{"compound": "Sc2MgHf", "space_group": "R3m", "method": "r2SCAN meta-GGA", "volume [Å³ per atom]": 23.8}